Computed values

| Formula | Space group | Method | Result |
|---|---|---|---|
| CaGa2O4 | Pna21, #33 | HSE06 | magnetic moment 0.00 μB/atom |
| Ga16Mo7O42(SO6) | Fmmm, #69 | r²SCANh | calculated bandgap 1.74 eV |
| VSe | P63/mmc, #194 | r²SCAN | magnetic moment 0.00 μB/atom |
| CdAlSbSe(010) surface | Pmn21, #31 | r²SCAN | surface formation energy 0.29 J/m2 |